Calculated properties

formula & system & method & WBI(Si–N_leaving) & intrinsic atomic orbital partial charge on the central silicon atom [e] & charge of the departing N atom in the intrinsic atomic orbital basis [e] \\
\hline
transition state 2 of the Si(NH2)2(OH)-NHSiH3 + OH⁻ reaction in water (Si-N cleavage, silicon nitride cluster model) & 6 further explicit waters, etchant at 1 mol/L, associative path; at this point: H transfer & ωB97M-V/SMD//B3LYP-D4 & 0.71 & 1.74 & -1.15 \\
second transition state in the aqueous cleavage of the Si-N bond of Si(OSi(OH)3)(OH)2-NHSiH3 (a cluster model of nitride with silica on it) by HF2⁻ with NH4⁺ & 3 further explicit waters, etchant at 1 mol/L, its parts already together, associative path; at this point: Si-N breaks & ωB97M-V/SMD//B3LYP-D4 & 0.20 & 1.94 & -0.97 \\
second transition state of water-phase Si-N scission in the silicon nitride model Si(OH)3-NHSi(OH)3 by a HF/H3PO4 etchant & 3 further explicit waters, etchant at 1 mol/L, its parts already together, associative path; at this point: Si-N breaks & ωB97M-V/SMD//B3LYP-D4 & 0.22 & 1.95 & -1.01 \\
fourth transition state in the aqueous cleavage of the Si-N bond of Si(NH2)2(OH)-N(SiH3)2 (a cluster model of silicon nitride) by F⁻ with NH4⁺ & 3 further explicit waters, etchant at 1 mol/L, its parts already together, associative path; at this point: 2 H transfers & ωB97M-V/SMD//B3LYP-D4 & 0.40 & 1.79 & -1.11 \\